First-principles data

We ran r²SCAN on Pt12Hf3Sc [P4/mmm] and found that its E_form is -1.2 eV per atom.